Simulation summary

Calculations on AgAuAlAsS<sub>4</sub> in P1, triclinic with r2SCAN meta-GGA yield a low-frequency dielectric constant of 11.0. Calculations on Ga<sub>4</sub>P<sub>3</sub>As in P3m1, trigonal (-1% equibiaxial strain in (11-20)) with DFT (PBEsol) yield a min. optical phonon freq. at Γ (imag. as negative) of 52.90 1/cm. With DFT (PBEsol), we obtain for Al<sub>2</sub>Ga<sub>2</sub>PAsSb<sub>2</sub> in Amm2, orthorhombic a polycrystalline longitudinal sound velocity of 4.962 km/s, a transverse sound velocity v<sub>t</sub> of the polycrystalline aggregate of 2.820 km/s and a Debye temperature from elastic constants of 319.3 K. Calculations on BeInAlSe<sub>2</sub>S<sub>2</sub> in C2, monoclinic with r2SCAN meta-GGA yield a low-frequency dielectric constant of 8.7. With HSE06+BSE, we obtain for BeO in P42/mnm (+1.5% uniaxial strain along [100]) a binding energy E<sub>b</sub> of the lowest-energy direct exciton of 0.738 eV, a lowest dipole-allowed exciton energy of 8.445 eV and a refractive index at λ = 589 nm from the Bethe–Salpeter equation of 1.754. In the lab, unstrained BeO (hexagonal, P63mc) shows a refractive index of 1.72 (at 589 nm). In the lab, unstrained BeO (wurtzite, P63mc) shows an exciton binding energy of 175 meV, or 0.175 eV. Calculations on Si<sub>3</sub>C in Imm2, orthorhombic (-4.5% equibiaxial strain in (001), other strain components zero) with DFT (PBEsol) (remark: without LO-TO splitting) yield a highest Γ-point phonon frequency of 795 1/cm. Calculations on YNiCu in P-6m2, hexagonal with HSE06 hybrid DFT yield a volume of 17.8 Å³ per atom. Calculations on InGa<sub>2</sub>AlSb<sub>2</sub>As<sub>2</sub> in Cm, monoclinic with DFT (PBEsol) yield a bulk elastic modulus of 56 GPa. With DFT (PBEsol), we obtain for YScO<sub>4</sub> in Cm, monoclinic (+1% equibiaxial strain in (010)) (remark: without LO-TO splitting) a highest Γ-point phonon frequency of 904 1/cm. With optB86b-vdW, we obtain for Ba<sub>4</sub>InGa<sub>5</sub>Si<sub>2</sub> in Imm2, orthorhombic (remark: doubtful: it includes the strain energy of another functional's geometry) an E<sub>f</sub> of -0.48 eV/atom. With DFT (PBEsol), we obtain for CaTl<sub>2</sub>SnSe<sub>4</sub> in I-42m, tetragonal a harmonic mean of the directional hole effective masses of 0.335 m_e, a single-crystal elastic constant C11 of 44.54 GPa, a single-crystal elastic constant C12 of 12.19 GPa, a single-crystal elastic constant C13 of 19.01 GPa and a single-crystal elastic constant C33 of 69.10 GPa. With DFT-LDA, we obtain for SrLaAu<sub>2</sub>Ga<sub>2</sub> in P-3m1, trigonal an electronic DOS in a window of about ±0.2 eV centered on the Fermi energy of 0.829 states/eV per atom. With r2SCAN meta-GGA, we obtain for CsRbLi<sub>2</sub>Zn<sub>2</sub>O<sub>4</sub> in C222, orthorhombic (+2% uniaxial strain parallel to [001]) a low-frequency dielectric constant of 13.6. With DFT-LDA, we obtain for ScGa<sub>2</sub>AlN<sub>4</sub> in P3m1, trigonal (-4.5% equibiaxial strain in (0001)) a volume of 10.9 Å³ per atom. Calculations on Mo<sub>3</sub>In in Pm-3n, cubic with PET-OMAD-S (machine-learned potential) yield a volume of 16.1 Å³ per atom. Calculations on Cu<sub>2</sub>C in Fm-3m, cubic with DFT (PBEsol) yield a min. optical phonon freq. at Γ (imag. as negative) of 219.3 1/cm.